At the rev-vdW-DF2 level, CH₃(ads) on Rh(111) with an initial acetylacetonate coverage of 1.3 per nm² (1.57 nm² cell, acac: acetylacetonate) shows a shortest bond from adsorbate C to surface Rh of 2.26 Å and a C-H bond length within the adsorbate of 1.12 Å.